Simulation summary

compound & system & method & remark & defect-induced band shift relative to the Fermi level in cation plane 7 [eV] & defect-induced band shift relative to the Fermi level in cation plane 8 [eV] \\
\hline
a shorted capacitor of polar (Pca21) Hf0.5Zr0.5O2 (001) between Ti-ended TiN(111) electrodes & 8 cation planes thick, ordered alloy, rock-salt TiN strained to fit the film, abrupt single-domain model, polarization counted from cubic fluorite, polarized from bottom to top, with one added H atom between cation planes 1 and 2 from the bottom, one per 79 Å², neutral cell, planes counted from the interface that the polarization points away from & r²SCAN+rVV10 & not checked against measurements; the defect may be spread over several sites; the film became distorted at an interface & 0.00 & 0.00 \\